Calculated properties

## alpha-Si3N4, Se_{N}, on the 6c site with 3 Si neighbours at a mean 1.73 Å
DD-RSH-CAM results
shortest Se–Si separation, defect charge -4: 2.44 Å
distance of the Se atom from the lattice site, charge -4: 2.23 Å